DFT results

Task: estimate the rev-vdW-DF2 result for the band of the bend of SiH bonded to Ge and two Si (2 modes per cell) at the reacting site after the step Cl* + H* → HCl(g) (at two bonded surface atoms (Ge-Cl and Ge-H)) on Si(110) surface with all other sites capped by H (1.3 nm² supercell) (remark: not checked against measurements; the product may have lower forms).
Answer: IIR per cell (E ⊥ surface) 2.2 km/mol